DFT results

ordered PbSi$_{0.5}$Ge$_{1.5}$ (P3m1) by PBEsol → atomic volume 28 Å³ per atom
CuFePO$_4$ (Pnma) by PBE+U → atomic volume 14 Å³ per atom
WAsI (Pm), -4.5% equibiaxial strain in (001) by r2SCAN+D3(BJ) → DOS within ~0.4 eV of E$_F$ 0.451 states/eV per atom, strain energy 56.85 meV atom⁻¹, average in-plane stress (σ$_{xx}$ + σ$_{yy}$)/2 (tensile > 0) -9.072 GPa
Sn2SeTe (R-3m) by PBE → density 6.126 g/cm^3, avg. NN distance r$_{NN}$ 3.078 angstrom, cell length a 4.402 angstrom, length of lattice vector c 21.51 angstrom, mean distance d$_{avg}$ of the 6 nearest atoms from the Sn site 3.112 angstrom
ordered In$_{0.8}$Ga$_{0.2}$P$_{0.6}$Sb$_{0.4}$ (R3m) by SevenNet-0 (machine-learned potential) → atomic volume 29 Å³ per atom
RbNbO3 (P4mm) by PBE → density 4.424 g/cm^3, avg. NN distance r$_{NN}$ 2.103 angstrom, cell length a 3.845 angstrom, length of lattice vector c 5.748 angstrom, mean distance d$_{avg}$ of the 12 nearest atoms from the Rb site 3.262 angstrom
Pt$_2$CuIn (P4/mmm), +2% [100] uniaxial strain, lateral dimensions fixed by PW91 (remark: doubtful) → mean Fermi speed 5.601 10⁵ m/s
parascandolaite (KMgF$_3$) by PBEsol → cell length a 3.986 angstrom, density 3.158 g/cm^3, avg. NN distance r$_{NN}$ 2.158 angstrom, distance from magnesium to the closest atom in its first coordination shell 1.993 angstrom, longest Mg–neighbour distance in the first coordination sphere 1.993 angstrom [expt.: a = 3.989 Å (cubic perovskite), density = 3.2 g/cm³]
V$_2$Ir$_3$Cu$_3$ (P-4m2), 15 GPa by PBEsol → DOS within ~0.2 eV of E$_F$ 0.943 states/eV per atom
Ir5B4 (P63/mmc), +3% biaxial strain in the (0001) plane, other dimensions held by PBEsol (remark: doubtful) → strain energy 42.13 meV atom⁻¹
La$_2$InFeO$_6$ (R-3) by LDA → maximum atom-resolved spin moment 4.089 Bohr magnetons
wurtzite InSb, +0.8% equibiaxial strain in (0001) by PBEsol0 → calculated band-gap energy 0.6 eV [expt.: unstrained InSb (cubic, F-43m): band gap = 0.18 eV (300 K)]
ordered Pd$_2$Ge$_{0.5}$Si$_{0.5}$ (P-6m2) by PBEsol → density 10.23 g/cm^3, avg. NN distance r$_{NN}$ 2.535 angstrom, cell length a 4.209 angstrom, length of lattice vector c 5.568 angstrom, mean distance between the Pd site and its first-shell neighbors 2.753 angstrom
normal spinel MgAl$_2$O$_4$ by B3LYP → calculated minimum direct energy gap 7.598 eV
ordered Na$_{0.25}$Li$_{0.75}$H (Pmmm), +0.75% equibiaxial strain in (100) by PBEsol → reciprocal of the direction-averaged inverse hole effective mass 0.612 m0, strain energy 0.014 meV atom⁻¹, average in-plane stress (σ$_{xx}$ + σ$_{yy}$)/2 (tensile > 0) 0.663 GPa
2H-WSSe, +1% equibiaxial strain in (0001) by r2SCAN+D3(BJ) → strain perpendicular to the (0001) plane -0.371 %
ordered W$_{0.5}$Mo$_{0.5}$S$_2$, sheet by Stillinger-Weber (force field) (remark: without LO-TO splitting) → highest optical phonon frequency at Γ 498 cm^-1
HfZrO4 (P-4m2), -1.2% biaxial strain in the (001) plane by HSE06@PBE → calculated band-gap energy 6.4 eV
LaTl3 (Pm-3m), on the lattice of LaIn3 by PBEsol (remark: doubtful) → mean Fermi speed 6.758 10⁵ m/s
TiNbGe2Si2 (C2) by r2SCAN → ΔH$_f$ -0.4 eV/atom
BeSeO4 (I-4) by PBEsol → static ε$_r$ 5
ordered Cd$_{0.5}$Zn$_{0.5}$HF (Cmmm) by PBEsol → cell length a 5.983 angstrom, b lattice parameter 7.299 angstrom, length of lattice vector c 3.162 angstrom, density 5.239 g/cm^3, avg. NN distance r$_{NN}$ 1.890 angstrom, distance from fluorine to the closest atom in its first coordination shell 1.938 angstrom
CuIn$_2$GeO$_6$ (P-6m2), (0001) biaxial strain, ε$_∥$ = +2.4%, ε$_⊥$ = 0 by r2SCAN → avg. NN distance r$_{NN}$ 1.969 angstrom, distance from oxygen to the closest atom in its first coordination shell 1.805 angstrom, longest O–neighbour distance in the first coordination sphere 2.138 angstrom
Ru2Ni2GeSi3 (Pm) by PBEsol → atomic volume 13 Å³ per atom